Li7TlBi2Te (I4mm); r²SCAN; formation energy -0.67 eV/atom